methylated amorphous SiO2 (a model of SiOCH), with 2.8 Si-CH3 and 1.4 OH per nm², reaction C6H15OSi* + H* → C6H16OSi at a full inhibitor layer of butyl(dimethylamino)dimethylsilane (bound by SiMe2(nBu)(NMe2) + H* → SiC6H15* + C2H7N; 0.7 per nm²), 1.45 nm² cell
functional: rev-vdW-DF2//r2SCAN+rVV10
remark: r2SCAN+rVV10 missed its lab check on layers' densities and losses; from a constrained structure, not a true saddle; one patch of a glass that a learned potential made; the products lie above the transition state; the saddle may be that of another motion; the slab may have a lower form
reaction barrier: 5.33 eV

2×1-reconstructed Si(100) with both atoms of each dimer terminated by one H apiece, reaction TiBr4 → TiBr3* + Br* (opening one of the surface's Si-Si bonds), 1.18 nm² cell
functional: rev-vdW-DF2//r2SCAN+rVV10
remark: r2SCAN+rVV10 missed its lab check on barriers
transition-state energy relative to the adsorbed state: 1.30 eV
E$_{TS}$ relative to the separated reactants: 0.92 eV